HSE06 on r2SCAN geometries run on a-InGaZnO4 obtained at a quenching rate of 3 K ps⁻¹, In atom (with a share of the trapped electrons; neighbours O at 2.13, 2.15 and 2.16 Å; nearest metal Ga at 2.60 Å; 2.11 Å from the defect) at an O vacancy holding one H (charge -1; as H on metal; the missing O was bonded to 1 Ga and 3 Zn; nearest metals Zn at 2.0 Å, Ga at 2.0 Å, In at 2.1 Å, Zn at 2.8 Å and Ga at 2.9 Å) (remark: such values missed their lab check, which had only other elements; a learned potential made the glass; metals trap two of the electrons, and in HSE06 such forms are almost never as stable as charge +1) finished: QCC C_Q for In-115 = -360 MHz, η (EFG) = 0.78